Computed values

Σ5 (310)[001] symmetric tilt coincidence-site-lattice boundary in CsCl-type IrAl with Mo occupying the Ir site, lowest-energy site, one solute atom per 0.85 nm² | r2SCAN | nearest Al neighbor distance of the Mo solute 2.68 angstrom | nearest Ir neighbor distance of the Mo solute 2.95 angstrom | Hirshfeld spin moment of the Mo solute 0.50 μB | Voronoi volume of the Mo solute 16.0 Å³